A nanosheet of tantalum molybdenum sulfide (TaMoS4) (space group Pm) (thickness of 2 layers) was studied in DFT-LDA, where its E_vac − EF equals 6.23 eV.